Relaxed structures from a DFT study of the gas-phase oxidative addition Pt(CH3)2(CO) + CH3OH → PtH(CH3O)(CH3)2(CO)

They can include metastable forms and fragments. Learned potentials proposed many of the starting structures.

A free molecule (4 C, 10 H, 2 O and 1 Pt atoms, singlet), relaxed in ωB97X-D3(BJ):
17
pbc="F F F"
Pt -0.67 -0.002 0.01
C -1.072 2.021 -0.197
H -0.681 2.451 -1.128
H -0.521 2.455 0.654
H -2.136 2.281 -0.108
C 0.975 0.238 -1.174
H 0.842 0.982 -1.971
H 1.819 0.551 -0.537
H 1.237 -0.729 -1.632
C 1.484 -1.958 0.861
H 1.694 -2.711 1.642
H 1.586 -2.458 -0.122
H 2.273 -1.184 0.921
O 0.197 -1.442 1.068
C -2.302 -0.322 1.164
O -3.226 -0.516 1.782
H -1.497 0.344 -1.233

The reactants' complex (4 C, 10 H, 2 O and 1 Pt atoms, singlet), relaxed in ωB97X-D3(BJ):
17
pbc="F F F"
Pt -0.162 0.58 0.281
C 1.265 0.305 -1.196
H 1.09 -0.653 -1.724
H 2.277 0.257 -0.746
H 1.301 1.091 -1.965
C -0.713 2.289 -0.669
H -1.543 2.824 -0.182
H 0.156 2.964 -0.718
H -1.014 2.042 -1.699
C -1.47 0.874 1.639
O -2.258 1.094 2.433
C -0.117 -2.511 0.745
H -1.099 -2.407 1.223
H -0.252 -2.566 -0.346
H 0.375 -3.423 1.117
O 0.647 -1.352 1.113
H 1.517 -1.408 0.695
